SrGa4O7 (C2/c, monoclinic), (110)-oriented surface, terminated by GaO over O | r²SCAN | surface energy σ 1.20 J m-2